Calculations on monoclinic K3BP2 (C2/c) with r2SCAN + spin-orbit coupling yield an intrinsic conductivity per unit relaxation time (σ/τ) at T = 900 K of 3.6e-05 ×10¹⁸ per Ω m s.

With HSE06 + spin-orbit coupling, we obtain for monoclinic AgPSe3 (C2/m) an intrinsic electrical conductivity in the most conductive direction divided by the relaxation time at 900 K of 0.0022 ×10¹⁸ per Ω m s, a second-highest principal conductivity over scattering time at 900 K without doping of 0.0011 ×10¹⁸ per Ω m s and a relaxation-time-normalized conductivity at 900 K (undoped, third-highest principal value) of 0.0010 ×10¹⁸ per Ω m s.

Calculations on orthorhombic Ba3SiO (Imma) with HSE06 + spin-orbit coupling yield an intrinsic conductivity per unit relaxation time (σ/τ) at T = 300 K of 0.0013 ×10¹⁸ per Ω m s, an intrinsic conductivity per unit relaxation time (σ/τ) at T = 600 K of 0.11 ×10¹⁸ per Ω m s and an intrinsic conductivity per unit relaxation time (σ/τ) at T = 900 K of 0.65 ×10¹⁸ per Ω m s.

Calculations on La4YN5 (I4) with HSE06 + spin-orbit coupling yield an intrinsic conductivity per unit relaxation time (σ/τ) at T = 600 K of 0.00074 ×10¹⁸ per Ω m s and an intrinsic conductivity per unit relaxation time (σ/τ) at T = 900 K of 0.030 ×10¹⁸ per Ω m s.